DFT results

Within optB88-vdW, NbWS2Se2 (space group P-6m2) (remark: doubtful) is found to have an electronic density of states near the Fermi level (within about 0.4 eV) of 0.402 states/eV per atom.

Within r²SCAN+rVV10, TiVSi4 (space group F222) is found to have an electronic density of states near the Fermi level (within about 0.4 eV) of 0.326 states/eV per atom.

Within LDA, a substitutional phosphorus impurity at the sulfur site (next to 3 Cr and 1 Cu) in spinel CuCr4FeS8 (doped with 12.5% phosphorus) (remark: not the ground state) is found to have an electronic density of states near the Fermi level (within about 0.4 eV) of 0.626 states/eV per atom, a degree of spin polarisation around E_F of -12.39 %, a net spin magnetic moment per cell of 13.14 μB and a largest atomic spin magnetic moment of 2.888 μB.

Within r2SCAN, a neutral titanium vacancy in titanium nitride (space group I4/mmm) (+3% biaxial strain in the (001) plane, 32-atom supercell) is found to have an electronic density of states near the Fermi level (within about 0.4 eV) of 0.437 states/eV per atom.